With r²SCAN, we obtain for hexagonal LaPt₃Al₂ in P6/mmm a formation enthalpy of -1.20 eV atom⁻¹.
With r2SCAN+D3(BJ)+SOC, we obtain for RbPtF6 in R-3 (on the lattice of KPtF6) (remark: doubtful: the average over energy may be far from the value at the Fermi level itself, and can even change the other way) a density of electronic states g(E) within roughly 0.2 eV on either side of the Fermi level of 0.702 states/eV per atom.
Calculations on hexagonal PtZn₂Ge in P6₃/mmc with BEEF-vdW yield a formation enthalpy of -0.22 eV atom⁻¹.
With r²SCAN, we obtain for CsIrS2 in R-3m a directionally averaged hole effective mass (harmonic mean) of 0.796 m_0.
Calculations on NiSi2 in Fm-3m (-1% biaxial strain in the (001) plane) with r²SCAN yield a ρ of 4.922 g/cm3, a ⟨dNN⟩ of 2.326 Å, a shortest center-to-vertex distance in the Ni coordination polyhedron of 2.326 Å, a maximum distance from Ni to its first-shell neighbors of 2.326 Å and an εzz (z normal to the (001) plane) of 1.357 %. In the lab, unstrained NiSi2 (cubic, Fm-3m) shows a density of 4.8 g/cm³ (calculated from X-ray lattice constants).
Calculations on tetragonal SrNbNO₂ in P4mm with r²SCAN yield a lowest zone-center optical phonon frequency (negative if imaginary) of 139.7 cm⁻¹, a mean electronic dielectric constant ε∞ of 4.944 and an orientationally averaged refractive index in the long-wavelength limit of 2.223.
With PET-OMAD-S (machine-learned potential), we obtain for rhombohedral Pd₂PtTe₆ in R3̄ a modulus of rigidity (Hill average) of 30.68 GPa, a Young's modulus E in the Hill approximation of 81.22 GPa, a maximum zone-centre vibrational frequency of the computational cell of 178.9 cm⁻¹, an alloy formation enthalpy from the P3̄m1 parent compounds PdTe₂ and PtTe₂ of 2.788 meV atom⁻¹, a Poisson's ratio from the Hill-averaged bulk and shear moduli of 0.324 and an isotropic aggregate VP of 3.602 km s⁻¹.
With HSE06, we obtain for hexagonal CaYB₄ in P6/mmm (remark: without LO-TO splitting) a top zone-centre optical mode of 655 cm⁻¹.